Calculated properties

r2SCAN with semicore states gives a Ga atom (bonded to 5 O at 1.87 to 1.99 Å) in amorphous Ga2O3 (defect-free, quenched sample 2) (remark: such values missed their lab check; a learned potential made the glass) a ⁷¹Ga C_Q of -8.7 MHz.
transition-state theory on r2SCAN+rVV10 predicts that the reaction [C6H15O3Si]* + HfCl4 → Cl* + [C6H15O3Si]HfCl3* at a full inhibitor layer of trimethoxy(propyl)silane (bound by Si(nPr)(OMe)3 → SiC6H15O3* + ½ H2; 1.9 per nm²) on Ru (0001), bare (cell footprint 1.57 nm², gas pressure set to 10 Pa) (remark: not checked against measurements; from a constrained structure, not a true saddle; other bonds change too; the product can fall back, so it assumes a further step that takes 1 s; with estimated vibrations) has a log10(r$_{net}$ / s⁻¹) per site at 150 °C, competing reactions neglected of 0.3, a log10(r$_{net}$ / s⁻¹) per site at 250 °C, competing reactions neglected of -2.3 and a log10(r$_{net}$ / s⁻¹) per site at 350 °C, competing reactions neglected of -4.0.
LAK on r2SCAN geometries predicts that an O atom (bonded to 2 In and 1 Zn; 3.39 Å from the defect) at an O vacancy (charge +2; the missing O was bonded to 3 In; nearest metals In at 2.5 Å, In at 2.5 Å, In at 2.5 Å, In at 3.3 Å and Zn at 3.4 Å) in amorphous 2:1:2 indium-gallium-zinc oxide (remark: such values missed their lab check; a learned potential made the glass; includes a lasting rearrangement of the glass) has a nuclear quadrupole coupling constant C_Q of ¹⁷O of -2.92 MHz.
scalar-relativistic LDA predicts that an isolated pair of neutral Ge and Hg atoms (lowest electronic state found, head-on collision, by centre-of-mass energy) (remark: not checked against measurements) has a minimum approach distance at an energy of 1000 eV of 0.682 angstrom and a minimum approach distance at an energy of 3000 eV of 0.503 angstrom.